amorphous phase of InGaZnO₄ (270 K/ps quench), 11 O atoms (those within 4 Å of the defect) at interstitial H (charge -1; as H on metal; nearest metals Ga at 1.6 Å, Zn at 2.5 Å, Zn at 2.8 Å, Ga at 3.1 Å and Ga at 3.2 Å) | r2SCAN (remark: not checked against measurements; a learned potential made the glass; usually not the lowest form at this charge; without the cell's charged background, about 0.2 eV higher per unit of positive charge) | mean initial-state O 1s binding-energy shift (relative to the same atoms without the defect): -0.15 eV